1. CoZrGe (001) surface (P4/nmm, no. 129), d_slab = 6.4 Å: r2SCAN+SOC work function Φ 2.82 eV
2. CdNa2GeO4 (I-4, no. 82), point defect V_{Ge}^0, 40-site supercell, all Δμ = 0 relative to the elemental phases: HSE06 (remark: doubtful: it includes the strain energy of another functional's geometry) formation energy E_f 12.28 eV